DFT results

Compound, Space group, Case, Functional, Remark, Result
tetragonal LaCu2GeSi, I4mm, -, HSE06, -, density of states within about 0.4 eV of the Fermi level 0.227 states/eV per atom
monoclinic CuGe2P3, Cc, "(010) surface, 11.3 Å film", PBEsol, doubtful, work function 4.72 eV
tetragonal Zr3Pd2In, P4/mmm, -, rMS-RPBEl, -, density of states within about 0.4 eV of the Fermi level 0.891 states/eV per atom
orthorhombic Ba3Ga2Ge2, Immm, "(010) surface, 12.4 Å film", r2SCAN+SOC, -, calculated band gap 0.00 eV
PdAuIn2, P4/mmm, -, BEEF-vdW, doubtful: it includes the strain energy of another functional's geometry, energy of formation -0.24 eV/atom
tetragonal hafnium germanate, P-421m, "(100) surface, 11.6 Å film", WC, doubtful: it includes the strain energy of another functional's geometry, surface energy 1.20 J/m2
weberite Na2NiCrF7, -, -, HSE06, -, net moment 0.45 μB/atom
monoclinic Nb8BC3, C2/m, -, PBEsol+DMFT, -, largest lasting moment of a d shell in the paramagnet 0.081 μB; largest instantaneous moment of a d shell 1.694 μB; mass enhancement of the quasiparticles 1.079
tetragonal Sc2MnPt9, P4/mmm, "neutral N interstitial (N_i), 24-atom cell, from the pure elements", PBEsol, -, defect formation energy 2.23 eV
VO, P4/nmm, "(100) surface, 12.6 Å film", PBEsol, -, work function 3.72 eV
cubic Mn2CoZn, F-43m, -, MACE-MPA-0 (machine-learned potential), -, volume 12.1 Å³/atom
tetragonal MoRu4Al3, P4/mmm, "neutral Al-site vacancy (VAl) (site 2 of 3), 32-atom cell, from the pure elements", SevenNet-l3i5 (machine-learned potential), -, defect formation energy 3.51 eV
Al4GeSiO10, Amm2, "neutral H interstitial, 48-atom cell", HSE06, -, calculated widest gap near the Fermi level 5.303 eV; calculated gap between filled and empty levels 0.000 eV
orthorhombic CsRbMgMnF6, Pmmm, -, HSE06, doubtful: it includes the strain energy of another functional's geometry, energy of mixing from Rb2MgMnF6 and Cs2MgMnF6 in the P4/mmm structure 1.617 meV/atom
tetragonal YbMnSb2, P4/nmm, "Mo-for-Mn substitution (MoMn), 1 in 8", BEEF-vdW, doubtful: it includes the strain energy of another functional's geometry, substitution energy 0.10 eV
orthorhombic Ga3AlN4, Fmm2, "Sn-for-Al substitution (SnAl), 1 in 4", r2SCAN+D3(BJ), doubtful: it includes the strain energy of another functional's geometry, substitution energy 5.31 eV